Simulation summary

Ce₃O₁₆P₄ (P3₂21, no. 154) | DFT-r2SCAN | net moment 0.00 μB per atom
AgBeCuSiTe₄ (I4̄, no. 82) | DFT-HSE06 | calculated least direct gap 0.98 eV | calculated band gap with spin-orbit coupling 0.60 eV | density 5.59 g/cm³ | energy above competing phases 52 meV/atom
Cu₄₇Ge₆Pd(0001) surface (P6̄, no. 174) | the study of adsorption in HSE06 (starting from r2SCAN's structures) | adsorption energy of H by HSE06 -0.30 eV | adsorption energy of CO by HSE06 -0.61 eV | adsorption energy of H less that of CO by HSE06 0.31 eV
Ge₃O₁₂Te₂ (P6̄, no. 174) | DFT-HSE06 | net moment 0.00 μB per atom
AgAl₅S₈ (F4̄3m, no. 216) | DFT-HSE06 | net moment 0.00 μB per atom
Gd₄HfN₅ (R3̄m, no. 166) | DFT-r2SCAN (remark: the magnetic order is undecided) | net moment 0.00 μB per atom
ordered Sn₀.₀₂₅Ge₀.₆₂₅Si₀.₃₅ (P4̄, no. 81) | DFT-r2SCAN | shear modulus 60 GPa | Young's modulus 143 GPa
Lu₂MnMo₂O₁₂(100) surface (Pbcn, no. 60) | DFT-r2SCAN | surface energy 0.41 J/m²